DFT results

Calculations on C3 Ge1 Si4 [Pmm2] ((001) in-plane biaxial strain of -1%) with rev-vdW-DF2 yield a density of states within about 0.2 eV of the Fermi energy of 0.105 states/eV per atom and an average in-plane stress (tensile positive) of -3.098 GPa. With PBEsol, we obtain for AgCu2In [Ama2] a softest optical mode frequency at q = 0 (negative if unstable) of 60.89 1/cm, a λep of 0.334 and an electronic MFP λe (T = 300 K) of 14.36 nm.